r²SCAN+U run on monoclinic cerium yttrium actinium oxide CeYAc2O6 (space group P21/c, monoclinic) finished: magnetization M = 0.10 μB/atom
r2SCAN run on monoclinic Hf-Co-Ga compound Hf2CoGa (space group P21/m, monoclinic) finished: magnetization M = 0.00 μB/atom
r2SCAN run on MnAgAuAl (space group F-43m) finished: magnetization M = 1.03 μB/atom
r²SCAN+U+rVV10 run on monoclinic potassium cobalt iodide K2CoI4 (space group P21/m, monoclinic) finished: magnetization M = 0.00 μB/atom
r2SCAN run on Fe2GeP (space group P21/c) finished: magnetization M = 0.00 μB/atom
r²SCAN+U run on monoclinic MnO16P4V3 (space group Pm, monoclinic) finished: magnetization M = 0.42 μB/atom
r²SCAN+U run on Sr2NiMoO6 (space group P21/c) finished: magnetization M = 0.00 μB/atom
r2SCAN run on rhombohedral calcium cadmium neptunium oxide Ca2CdNpO6 (space group R3, rhombohedral) finished: magnetization M = 0.00 μB/atom
r²SCAN+rVV10 run on trigonal rubidium magnesium plutonium chloride Rb3Mg2PuCl9 (space group P-3m1, trigonal) finished: magnetization M = 0.40 μB/atom
r²SCAN+U run on monoclinic silver copper palladium fluoride Ag2CuPdF6 (space group P21/c, monoclinic) finished: magnetization M = 0.00 μB/atom
r2SCAN run on tetragonal scandium manganese rhodium silicide ScMnRhSi2 (space group I-4m2, tetragonal) finished: magnetization M = 0.00 μB/atom
r²SCAN+rVV10 run on triclinic GdPS2Se2 (space group P-1, triclinic) finished: magnetization M = 0.00 μB/atom